- carbon ditelluride in Cmce: HSE06+D3 volume 30.4 Å³/atom
- magnesium germanium arsenide in I$\bar{4}$2d: r2SCAN meta-GGA volume 24.6 Å³/atom
- Sr$_4$La$_4$BeAl$_5$HfReO$_{24}$ in Cm: r2SCAN meta-GGA volume 11.5 Å³/atom
- Mn$_2$BiTe in I4/mmm: r2SCAN meta-GGA volume 31.3 Å³/atom
- Mg$_4$B$_2$O$_3$ in P$\bar{3}$m1: r2SCAN meta-GGA volume 9.4 Å³/atom
- MgPdBe$_4$ in F$\bar{4}$3m: r2SCAN meta-GGA volume 10.3 Å³/atom
- MgSi$_{10}$C$_{10}$ in R3m: HSE06 hybrid DFT volume 10.5 Å³/atom
- HfZrN2 in P4/mmm: r2SCAN meta-GGA volume 11.8 Å³/atom